With r²SCAN+rVV10, we obtain for the reaction Si3H8(g) + H* → SiH3* + Si2H6(g) (exchange with a surface group; the two bonds swap partners) at a surface Ge atom on H-covered Ge(110) (1.36 nm² cell) a bond distance of the new Si-Ge bond in the product state of 2.38 angstrom.

With PBE0-D3(BJ)//ωB97X-D3(BJ), we obtain for the reaction MnF2(g) + e⁻ → MnF(g) + F⁻(g) (remark: not checked against measurements) a thermochemical threshold Eth(0 K) of 2.20 eV.

Calculations on the reaction H* + H* → H2(g) (recombinative desorption) at the two atoms of one dimer (Si-H and Si-H) on otherwise clean Si(001)-2×1, with one Ga atom in the nearest like top site that isn't bonded to the site (2.36 nm² cell) with RPBE//r²SCAN+rVV10 (remark: not checked against measurements) yield an overall reaction energy, products separated of 1.69 eV, a surface reaction energy excluding product desorption of 1.71 eV and an E_des of the gaseous product of -0.02 eV.

With DFT-LDA, we obtain for HfO2 in the polar orthorhombic Pca2_1 structure doped with Si at 3.12% of cation sites and containing uncompensated O vacancies at 3.12% of O sites (stress-free, one quasi-random Hf31SiO62 cell, uniform polarization reversal through the tetragonal structure) (remark: not checked against measurements; the tetragonal structure is distorted) a switching barrier Eb of 68.3 meV per formula unit, an energy difference between the reversed and initial states at fixed dopant positions of 18.2 meV per formula unit and a Psp (half the switching charge along c) of 54.5 μC/cm2.